DFT results

gallium aluminum phosphide (Ga4AlP5) (R3m, rhombohedral); PET-OMat-S+D3(BJ) (machine-learned potential); lowest optical phonon at the zone centre (negative if imaginary) 55.99 cm⁻¹
In2Sn (Fm-3m); optB86b-vdW; lowest optical phonon at the zone centre (negative if imaginary) 88.72 cm⁻¹
CdGeNAs (P3m1); RPBE; volume 21 Å³/atom
TiB (Pnma); GGA-PBE; longest distance from Ti to its first shell of neighbours 2.557 Å
indium gallium aluminum nitride (In3Ga2AlN6) (Cm, monoclinic); GGA-PBE; hole mass (harmonic mean over directions) 0.287 m_e
Al1 Ga1 Hf1 Mo1 O8 (Cm, monoclinic), biaxially strained by -2.4% in the (010) plane; r²SCAN; volume 12 Å³/atom
Ti2InC MAX phase, at p = 9 GPa; CHGNet 0.3.0 (machine-learned potential) (remark: without LO-TO splitting); top optical phonon 562 cm-1
tetragonal SiS2 (I-42d, tetragonal); HSE; calculated band gap 3.9 eV